Calculated properties

clean Si(100)-p(2×2) with buckled dimers, one impact of a neutral 25 eV Br atom, normal incidence, impact parameter 1.79 Å to a topmost Si and 0.84 Å to a second Si 1.4 Å below the top, T = 0 K by r2SCAN molecular dynamics (remark: one trajectory, not a mean) → total kinetic energy of the atoms remaining at the end of the 700 fs trajectory 7.66 eV, final ΔE_pot (t = 700 fs) 5.40 eV, time-integrated power lost through damping to the surrounding solid at the end of the 700 fs trajectory 11.95 eV